First-principles data

We ran r²SCAN+D3(BJ) on MgAu2F8 in C2/m (-4.5% biaxial strain in (001), no Poisson relaxation) (remark: without LO-TO splitting) and found that its top optical phonon is 680 cm⁻¹.
When Ba2LaTaO6 in R-3 (under biaxial strain of -1.2% in the (10-10) plane) is calculated with PBEsol (remark: without LO-TO splitting), the top optical phonon is 778 cm⁻¹.
We ran r2SCAN on InB5P4As2 in P3m1 (remark: without LO-TO splitting) and found that its top optical phonon is 790 cm⁻¹.
When KB3S5 in P1 is calculated with MACE-MPA-0 (machine-learned potential) (remark: without LO-TO splitting), the top optical phonon is 852 cm⁻¹.
When TaNi2In in Fm-3m is calculated with SOGGA (remark: without LO-TO splitting), the top optical phonon is 204 cm⁻¹.
When V2MoSi in P4_2/mmc is calculated with PET-OMAD-S (machine-learned potential) (remark: without LO-TO splitting), the top optical phonon is 383 cm⁻¹.
We ran HSE06 on Cr2Zn in I4/mmm (same cell size and shape as Cr2Al) (remark: without LO-TO splitting) and found that its top optical phonon is 338 cm⁻¹.
We ran r2SCAN on ReCoB2 in Amm2 (remark: without LO-TO splitting) and found that its top optical phonon is 742 cm⁻¹.
When Ti3Si in I4/mmm (same cell size and shape as Ti3Ge) is calculated with HSE06 (remark: without LO-TO splitting), the top optical phonon is 325 cm⁻¹.
We ran HSE06 on Nb2Ag in Fmmm (same cell size and shape as Nb2Cu) (remark: without LO-TO splitting) and found that its top optical phonon is 276 cm⁻¹.
We ran HSE06 on MgHfN2 in I4_1/amd (remark: without LO-TO splitting) and found that its top optical phonon is 580 cm⁻¹.
We ran PBEsol on Ca10CuAg in I4/mmm (under biaxial strain of -2.4% in the (110) plane) (remark: without LO-TO splitting) and found that its top optical phonon is 193 cm⁻¹.